Crystal  Case  Method  Remark  Result
a free-standing (001) film of 6 cation layers cut from β (C2/m) Ga2O3  indexed on a 12.2 × 3.0 × 5.8 Å cell, 2×1 cell, with 2 × (O replaced by NH) on each face per 37 Å² cell  r²SCAN+rVV10  not checked against measurements; sensitive to the arrangement of H  change in ionisation energy from the bare film (from the bulk band edge, mean of both faces) -2.61 eV
5-fold site on the ScF3(100) surface  reaction Sc(CH3CN)2* + 3 F* → Sc vacancy + ScF3(CH3CN)2(g) at a top Sc atom (originally bonded to 5 F), surface area of 1.62 nm² per cell  HSE06-D3(BJ)//r²SCAN+rVV10  not checked against measurements; a state may be metastable; includes a rearrangement of the surface; the vacancy's form may be peculiar to r2SCAN+rVV10  desorption energy of the etch product 5.83 eV
β-Si3N4(0001) with 6.0 NH2 and 6.0 NH per nm²  reaction N-SiH2Me* + NH3 → N-SiHMe(NH2)* + H2 (co-reactant's ligand exchange; following N-H* + SiH3Me → N-SiH2Me* + H2; the grafted Si is bonded to one NH of the surface), 1.50 nm² cell  HSE06-D3(BJ)//r²SCAN+rVV10 with a CCSD(T) cluster correction  not checked against measurements  adsorption energy before reaction (negative if bound) -0.29 eV; reaction energy (from the separated reactants to the separated products) -0.44 eV; reaction energy (from the separated reactants to the adsorbed products, before desorption) -0.51 eV; desorption energy of the gaseous product 0.06 eV
monoclinic ZrO2  silicon-carbon pair (SiZr–CO), charge +3, spin 1/2, on the O site with 3 Zr at a mean 2.09 Å, about C1 symmetry, nucleus: Zr with 7 O at 2.03 to 2.35 Å, 3.37 Å from the atom with the most spin  PBEsol on HSE06 geometries  the isotropic part is numerically unsure by about 3 MHz; the isotropic part lacks core polarization  isotropic ⁹¹Zr hyperfine coupling a -6.18 MHz